r2SCAN+rVV10 run on Ba7SrTi8O24 (space group I4mm) finished: density = 5.95 g/cm³, energy above competing phases = 3 meV/atom, cohesive energy = 6.62 eV/atom
r2SCAN run on CsMo3Se3 (space group P6_3/m) finished: bulk modulus = 31 GPa